DFT results

Compound & Space group & Theory & E$_{f}$ [eV/atom] \\
\hline
monoclinic Ga$_{2}$InAl$_{3}$Te$_{6}$ & Cm & LDA & -0.28 \\